Calculated properties

1. cleavage of the Si–O bond by HF in water for the Si(OH)2F-OSiH3 cluster model of SiO2, 1 extra explicit H2O, 1 M etchant, associative mechanism: ωB97M-V/C-PCM//B3LYP-D4 (remark: this method missed its lab check) Gibbs energy of the reactant complex relative to the separated reactants (25 °C) 21.7 kJ/mol, Gibbs energy of the first transition state relative to the separated reactants (Si-F forms and 2 H transfers, 25 °C) 63.4 kJ/mol, Gibbs energy of the first intermediate relative to the separated reactants (adduct, 25 °C) 20.7 kJ/mol, Gibbs energy of the second transition state relative to the separated reactants (2 H transfers, 25 °C) 65.9 kJ/mol, Gibbs energy of the second intermediate relative to the separated reactants (adduct, 25 °C) 35.8 kJ/mol, Gibbs energy of the product complex relative to the separated reactants (25 °C) 13.5 kJ/mol